- rhombohedral ordered LiTa0.125Nb0.875O3 (R3), electrons as charge carriers: r2SCAN with spin–orbit coupling Seebeck coefficient at 300 K and a carrier concentration of 1e+18 cm⁻³ -722 μV K⁻¹, Seebeck coefficient at 300 K and a carrier concentration of 1e+19 cm⁻³ -524 μV K⁻¹, Seebeck coefficient at 300 K and a carrier concentration of 1e+20 cm⁻³ -330 μV K⁻¹, Seebeck coefficient at 300 K and a carrier concentration of 1e+21 cm⁻³ -158 μV K⁻¹
- Ba2PCl (R-3m), holes: HSE06 with spin–orbit coupling Seebeck coefficient at 300 K and a carrier concentration of 1e+18 cm⁻³ 742 μV K⁻¹, Seebeck coefficient at 300 K and a carrier concentration of 1e+19 cm⁻³ 543 μV K⁻¹, Seebeck coefficient at 300 K and a carrier concentration of 1e+20 cm⁻³ 346 μV K⁻¹, Seebeck coefficient at 300 K and a carrier concentration of 1e+21 cm⁻³ 157 μV K⁻¹
- ZrSn2O6 (P-31m), electrons: HSE06 with spin–orbit coupling Seebeck coefficient at 300 K and a carrier concentration of 1e+18 cm⁻³ -373 μV K⁻¹, Seebeck coefficient at 300 K and a carrier concentration of 1e+19 cm⁻³ -186 μV K⁻¹, Seebeck coefficient at 300 K and a carrier concentration of 1e+20 cm⁻³ -56 μV K⁻¹, Seebeck coefficient at 300 K and a carrier concentration of 1e+21 cm⁻³ -68 μV K⁻¹
- Na2P2S6 (P21/m), electrons: HSE06 with spin–orbit coupling Seebeck coefficient at 300 K and a carrier concentration of 1e+18 cm⁻³ -660 μV K⁻¹, Seebeck coefficient at 300 K and a carrier concentration of 1e+19 cm⁻³ -462 μV K⁻¹, Seebeck coefficient at 300 K and a carrier concentration of 1e+20 cm⁻³ -265 μV K⁻¹, Seebeck coefficient at 300 K and a carrier concentration of 1e+21 cm⁻³ -81 μV K⁻¹